First-principles data

Within MACE-MPA-0+D3(BJ) (machine-learned potential), WSTe [P1] is found to have an energy relative to the R3m order with 40% unlike pairs of 11.40 meV/atom.